Calculated properties

Calculations on Ta segregated at the Σ7 (321)[1̄11] symmetric tilt grain boundary in fcc Ir (solute concentration at the boundary of 1 atom/0.83 nm²) with RPBE (remark: the same calculation in r2SCAN missed its lab check) yield an impurity segregation energy from substitutional solution in bulk iridium, energetically most favourable site (negative if bound) of -0.16 eV.
With r2SCAN, we obtain for Ru at the coincidence interface of Ir(111) with N-terminated wurtzite AlN(000-1) (substituting on the most open Ir site, one solute atom per 0.77 nm², matched at 4:3 surface cells, rotated by 30°, AlN strained by 1% and 1%) (remark: not checked against measurements; an idealized interface, with no sites tried inside the AlN) a segregation energy relative to a substitutional site in bulk Ir (negative = favorable segregation) of 0.30 eV.
Calculations on Si segregant at the coincidence interface between Ir(111) and β-Si₃N₄(0001) (interfacial solute density of one atom per 1.60 nm², 25:3 surface cells in coincidence at 30°, Si₃N₄ side strained by 3.2% and 3.2%) with r2SCAN (remark: not checked against measurements; an idealized interface, with no sites tried inside the Si3N4) yield an impurity segregation energy from substitutional solution in bulk iridium, energetically most favourable site (negative if bound) of -1.38 eV.